First-principles data

## MnN2Se2 (P-3m1)
DFT (PBEsol) results
electronic density of states near the Fermi level (within about 0.2 eV): 0.236 states/eV per atom
spin polarisation near the Fermi level: -49.53 %
highest spin moment of any atom: 2.965 Bohr magnetons

## CuNi5Si4 (No. 123)
r2SCAN meta-GGA results
electronic density of states near the Fermi level (within about 0.2 eV): 0.321 states/eV per atom

## Au6In2SbSn (No. 25)
optB86b-vdW results
electronic density of states near the Fermi level (within about 0.2 eV): 0.403 states/eV per atom

## AlCu2Ga4InLa2 (No. 25)
DFT-LDA results
electronic density of states near the Fermi level (within about 0.2 eV): 0.302 states/eV per atom

## SeSn3Te2 (No. 139), keeping the Ge3SeTe2 lattice
r2SCAN meta-GGA results
electronic density of states near the Fermi level (within about 0.2 eV): 0.096 states/eV per atom

## Rh5Cu2 (Immm), -2.4% uniaxial strain along [001]
HSE12s results
electronic density of states near the Fermi level (within about 0.2 eV): 0.733 states/eV per atom
E_strain: 6.822 meV/atom
σ (uniaxial, tension positive): -7.226 GPa

## Co6Rh (No. 12), (001) plane strained biaxially by +1%
DFT (PBEsol) results
electronic density of states near the Fermi level (within about 0.2 eV): 1.251 states/eV per atom
spin polarisation near the Fermi level: -53.91 %
highest spin moment of any atom: 1.697 Bohr magnetons
E_strain: 2.774 meV/atom
mean in-plane stress σ_∥ (positive = tensile): 4.259 GPa

## Ru8Si (No. 139)
DFT (PBEsol) results
electronic density of states near the Fermi level (within about 0.2 eV): 0.917 states/eV per atom